First-principles data

1. siderite (FeCO3) [R-3c], on the r2SCAN+D4 structure: HSE06 (remark: on the structure from r²SCAN+D4) ε_inf 3.24
2. chalcopyrite zinc tin diphosphide [I4̄2d, No. 122]: PBE0 ε_inf 9.36 [lab value: electronic permittivity = 8.08 (chalcopyrite, 300 K)]